First-principles data

Calculations on HgMg2TeSSe in Pm, #6 with AM05 (remark: doubtful: it includes the strain energy of another functional's geometry) yield an energy relative to the composition-weighted average of HgMg2S2Se and HgMg2Te2Se in their P3m1 forms of 13.77 meV per atom.